First-principles data

With PBEsol+DMFT, we obtain for Ni1 Rh1 Sc1 Zn1 [F-43m, #216] a largest persistent d-electron local moment in the paramagnet of 0.067 μ_B, a max. d-shell μ_inst of 1.107 μ_B and a quasiparticle mass renormalization of 1.165.

Calculations on Hf3TiRh4As4 [P-43m] with PBEsol+DMFT yield a largest persistent d-electron local moment in the paramagnet of 0.057 μ_B and a max. d-shell μ_inst of 1.547 μ_B.

Calculations on CuFe2IO6 [R3] with PBEsol+DMFT yield a largest persistent d-electron local moment in the paramagnet of 4.717 μ_B and a max. d-shell μ_inst of 4.743 μ_B.

Calculations on S5 Te1 Ti3 [P31m, #157] with PBEsol+DMFT yield a largest persistent d-electron local moment in the paramagnet of 0.000 μ_B, a max. d-shell μ_inst of 1.462 μ_B and a quasiparticle mass renormalization of 1.078.

With PBEsol+DMFT, we obtain for Ta1 Ti1 W6 [P4/mmm, #123] a largest persistent d-electron local moment in the paramagnet of 0.088 μ_B, a max. d-shell μ_inst of 1.587 μ_B and a quasiparticle mass renormalization of 1.022.

Calculations on DyRuSi3 [I4mm] with PBEsol+DMFT yield a largest persistent d-electron local moment in the paramagnet of 0.042 μ_B, a max. d-shell μ_inst of 1.379 μ_B and a quasiparticle mass renormalization of 1.033.

Calculations on Mn1 Pt1 Zr1 [P4/nmm, #129] with PBEsol+DMFT (remark: not the ground state) yield a largest persistent d-electron local moment in the paramagnet of 3.873 μ_B and a max. d-shell μ_inst of 3.970 μ_B.

With PBEsol+DMFT, we obtain for ScFeO3 [Amm2] (remark: not the ground state) a largest persistent d-electron local moment in the paramagnet of 4.641 μ_B and a max. d-shell μ_inst of 4.673 μ_B.